DFT results

LDA predicts that Sn2Ge2STe3 (Cm) has a directionally averaged hole effective mass (harmonic mean) of 0.124 m0.
GLLB-SC gives tetragonal GeO2 (uniaxially strained by +0.8% along [100]) a directionally averaged hole effective mass (harmonic mean) of 1.629 m0.
r2SCAN predicts that HfSn3O8 (Pmmm) (at 3 GPa) has a directionally averaged hole effective mass (harmonic mean) of 0.953 m0.
r2SCAN gives nitratine (NaNO3) (R-3c) (at 6 GPa) (remark: doubtful) a directionally averaged hole effective mass (harmonic mean) of 6.320 m0.
r²SCAN+rVV10 gives SnZnO2 (P21/m) a directionally averaged hole effective mass (harmonic mean) of 1.287 m0.
PBE gives La2LuAlO6 (R-3) a directionally averaged hole effective mass (harmonic mean) of 1.496 m0.
LDA gives ZrNCl (R-3m) (-3% (0001) biaxial strain) a directionally averaged hole effective mass (harmonic mean) of 0.739 m0, a strain energy per atom of 26.27 meV/atom and an avg. in-plane stress (+ = tension) of -8.825 GPa.
mBJ gives LiAsZr2O6 (P4/mmm) (remark: doubtful) a directionally averaged hole effective mass (harmonic mean) of 2.141 m0.
LDA predicts that Cd6S2SeTe3 (Cm) (+1% (001) biaxial strain) has a directionally averaged hole effective mass (harmonic mean) of 0.155 m0, a strain energy per atom of 1.003 meV/atom and an avg. in-plane stress (+ = tension) of 0.630 GPa.
PBEsol gives TiSiO4 (Imm2) (remark: doubtful) a directionally averaged hole effective mass (harmonic mean) of 1.725 m0.
PBE+SOC predicts that a free-standing 2D crystal of PtTe2 (uniaxial strain of +2.25% parallel to the shortest primitive vector, no Poisson relaxation) has a directionally averaged hole effective mass (harmonic mean) of 0.388 m0.
PBEsol predicts that Ca2PH (P3m1) (remark: doubtful) has a directionally averaged hole effective mass (harmonic mean) of 1.726 m0.